Computed values

Q: What does rev-vdW-DF2 on r2SCAN+rVV10 geometries give for one H2 molecule on free-standing monolayer h-BN with a single N vacancy (the relaxed defect's two sides differ, and one is called the upper, dissociated and chemisorbed) (remark: one such state, which may not be the lowest)?
A: The total magnetization is 1 μB.

Task: estimate the DFT-HSE06 result for O vacancy in the vicinity of the a-InGa₃Zn₂O₈/a-Al₂O₃ interface (interface 1, depth 5.0 Å into a-InGa₃Zn₂O₈, CN(Ga) = 2, CN(Zn) = 2) (remark: one site in one model).
Answer: net spin polarization N↑ − N↓ in charge state 0 0.00 μB and shortest Ga-Zn distance across the vacancy in charge state 0 2.61 angstrom